DFT results

At the ωB97M-V//r²SCAN+rVV10 level, the reaction BCl3 → BCl2* + Cl* (opening one of the surface's Si-O bonds) on dehydrated a-SiO₂ (1.4 free OH nm⁻², strained and exposed Si) (1.45 nm² of surface per supercell) (remark: r2SCAN+rVV10 missed its lab check on barriers; one patch of a glass that a learned potential made; the slab has a lower form) shows an activation barrier from the adsorbed state of 0.34 eV and a TS energy relative to separated reactants of -0.33 eV.